Calculated properties

formula, space group, case, method, remark, result
the gas-phase silylation HfI4 + Si2Cl6 → Hf(SiCl3)I3 + SiCl3I, -, -, ωB97X-D3(BJ), -, "activation entropy at 298 K and 1 bar (from separated reactants, singlet path) -194.8 J/(mol K); zero-point contribution to the activation enthalpy (from separated reactants, singlet path) 1.5 kJ/mol"
GaAs, No. 216, "Ge substituting for Ga at the As core of a 30° Shockley partial, Burgers vector 1/6⟨112⟩, line along ⟨110⟩, glide plane (111), core structure: glide set, with its core atoms paired along the line, one defect per 16.0 Å of line", r2SCAN, "this method missed its lab check in Si; includes the potential of a charged line, which depends on the cell", "binding energy to the dislocation (positive if they attract, Fermi level 0.1 eV above the valence band) 0.01 eV; binding energy to the dislocation (positive if they attract, Fermi level 0.65 eV above the valence band) 0.46 eV"
HfO2, Pca21, "La on Hf's site, charge +2, spin 3/2, about C1 symmetry, nucleus: Hf with 7 O at 2.01 to 2.21 Å, 2.19 Å from the atom with the most spin", PBEsol on HSE06 geometries, "a lower, rearranged state exists; the ground state is unsure; the defect's images may have set the spin's place; the electron may be partly the host's own", net spin on the atom (in its Voronoi cell) -0.015 electrons
Ga-doped antipolar orthorhombic Pbca Hf0.75Zr0.25O2 with 12.5% Ga on the cation sites and 3.12% charge-compensating O vacancies on the O sites, -, "zero external stress, random alloy modelled by one Hf21Zr7Ga4O62 SQS", HSE06 on r2SCAN+rVV10 geometries, not checked against measurements, energy relative to the polar Pca21 phase 28.2 meV per formula unit
Ge, -, "complex formed by a S substitutional and a monovacancy, at the measured lattice, charge 0, atom: S with 3 Ge at 2.42 Å, part of the defect", r2SCAN, the ground state's spin is unsure, Bader charge of S (ground state) -0.74 e
HfS2 (P-3m1) with P on 5.56% of the S sites (1.7×10²¹ cm⁻³), -, "bulk layered crystal, periodic array of neutral dopants, at the undoped r2SCAN+rVV10 lattice, no spin-orbit coupling", LAK on r2SCAN+rVV10 geometries, the same calculation in HSE06 missed its lab check, optical effective mass along c (undoped host with as many holes in rigid bands) 0.611 m_e; optical effective mass perpendicular to c (undoped host with as many holes in rigid bands) 1.26 m_e
formation of neutral [Sn(CH2N5)(OH)(H2O)2] and H⁺ from the [Sn(CH3N5)(OH)(H2O)2]⁺ cation in water, -, "ligand, in any protonation state: 5-aminotetrazolate", DLPNO-CCSD(T)/CBS//B3LYP-D4 plus ωB97M-V/SMD solvation with no outer waters and a literature proton hydration energy, the same calculation in ωB97M-V/SMD missed its lab check; the method's mean absolute error on like measurements is 4.4 log units, pKa at 25 °C 4.5
"GeO2(110) (rutile, initially clean) + 0.9 HBr(ads) per nm²", -, 1.07 nm² surface cell, r2SCAN+rVV10, from a provisional projection; sensitive to the slab's thickness, mean ICOHP of the intact back bonds to O before the modification (surface Ge bonded to 1 Br of the added atoms) -6.25 eV; mean ICOHP of the intact back bonds to O after the modification (surface Ge bonded to 1 Br of the added atoms) -5.23 eV
gaseous W(CO)5(NMe3)⁺, -, "doublet, cation of: pentacarbonyl(trimethylamine)tungsten", ωB97X-D3(BJ), -, largest C-W-N angle 177 degrees
the gas-phase protolysis SnCl2 + CH3C(O)OH → Sn(CH3C(O)O)Cl + HCl, -, -, PBE0-D3(BJ)//ωB97X-D3(BJ), -, reaction enthalpy at 298 K 0.3 kJ/mol
"Ti(OH)2F2 + H2O → Ti(OH)3F + HF TS (protolysis, gas phase)", -, on the singlet potential energy surface, ωB97X-D3(BJ), -, magnitude of the imaginary frequency 474 cm-1; total Hirshfeld charge on the first reactant's atoms -0.06 e
amorphous In-Zn oxide (In:Zn = 1:1), -, "Zn atom (bonded to 4 O; 2.97 Å from the defect) at an O vacancy (charge +2; the missing O was bonded to 2 In and 2 Zn; nearest metals In at 2.4 Å, In at 2.7 Å, Zn at 2.7 Å, Zn at 2.7 Å and Zn at 2.7 Å)", LAK on r2SCAN geometries, such values missed their lab check; a learned potential made the glass, quadrupole coupling C_Q of ⁶⁷Zn 23.5 MHz
wurtzite ZnO, P63mc, "Ir on Zn's site, charge 0, spin 3/2, about C3v symmetry, nucleus: O with 4 Zn at 1.97 to 1.98 Å, 3.31 Å from the atom with the most spin", r2SCAN on HSE06 geometries, -, quadrupole coupling eQVzz/h of ¹⁷O 0.19 MHz; net spin on the atom (in its Voronoi cell) 0.009 electrons
amorphous Ga-Zn oxide (Ga:Zn = 2:1), -, "Zn atom (bonded to 4 O; 3.64 Å from the defect) at interstitial H (charge -1; as H on metal; nearest metals Ga at 1.5 Å, Ga at 2.6 Å, Ga at 2.8 Å, Ga at 3.1 Å and Zn at 3.1 Å)", r2SCAN, such values missed their lab check; a learned potential made the glass; usually not the lowest form at this charge; includes a lasting rearrangement of the glass, quadrupole coupling C_Q of ⁶⁷Zn 11.5 MHz; field-gradient asymmetry η 0.28
interstitial C near the interface of amorphous HfO2 on amorphous InGaZn4O7, -, "4.5 Å into the amorphous InGaZn4O7 from interface 2, bonded to 3 O at charge +4, bonded to 1 Ga + 2 O at charge +2", HSE06, one site in one model; one charge is only metastable; the glass itself may hold the carrier; includes a wider rearrangement of the stack; the defect moves or rebonds away from this site; not converged with the cell's size; this method missed its lab check, transition level above valence band of amorphous InGaZn4O7 (+4/+3) 2.64 eV; transition level below conduction band of amorphous InGaZn4O7 (+4/+3) -0.16 eV; transition level above valence band of amorphous HfO2 (+4/+3) 2.67 eV; transition level below conduction band of amorphous HfO2 (+4/+3) 2.89 eV
beta-Ga2O3, -, "As replacing Ga, Ga site with 6 O ligands, mean bond length 2.00 Å, net spin moment 1 μB when the charge is +1 and 0 μB when it is 0, metastable geometry at charge +1", r2SCAN, one charge is never the lowest (negative U); the host also self-traps holes; such energies were too low in their lab check, vertical emission energy if radiative (hole capture at charge 0) 0.72 eV; vertical photoionization energy (hole release from charge +1) 2.91 eV